Q: What does DFT (PBEsol) give for a substitutional tin impurity at the titanium site (Sn_Ti) in Ti2CaO4 [#63] (1 in 12)?
A: The density of states within about 0.4 eV of the Fermi energy is 0.408 states/eV per atom.

Task: estimate the DFT (PBEsol) result for In4NAs2Sb [#160].
Answer: density of states within about 0.4 eV of the Fermi energy 0.135 states/eV per atom